layered LiRhO<sub>2</sub> (+1.6% uniaxial strain along [11-20], other dimensions held) was studied in DFT (PBEsol) (remark: without LO-TO splitting), where its highest zone-center phonon frequency equals 499 cm⁻¹.
CdP<sub>2</sub>O<sub>6</sub> (space group #162) was studied in DFT (PBEsol) (remark: without LO-TO splitting), where its highest zone-center phonon frequency equals 879 cm⁻¹.
Within DFT (PBEsol), B1 CaTe (remark: without LO-TO splitting) is found to have a highest zone-center phonon frequency of 163 cm⁻¹.
Within PET-OMAD-S (machine-learned potential), Li<sub>2</sub>AuIn (space group #216) (remark: without LO-TO splitting) is found to have a highest zone-center phonon frequency of 356 cm⁻¹.
TaCoNiAl (space group #99) was studied in r2SCAN meta-GGA (remark: without LO-TO splitting), where its highest zone-center phonon frequency equals 345 cm⁻¹.
LaZn (space group #221) (at 2 GPa) was studied in DFT (PBEsol) (remark: without LO-TO splitting), where its highest zone-center phonon frequency equals 131 cm⁻¹.
Within SevenNet-l3i5 (machine-learned potential), MoRuCo<sub>2</sub> (space group #123) (on the lattice of TaRuCo2) (remark: without LO-TO splitting) is found to have a highest zone-center phonon frequency of 209 cm⁻¹.
KH (space group #225) was studied in MS2 (remark: without LO-TO splitting), where its highest zone-center phonon frequency equals 486 cm⁻¹.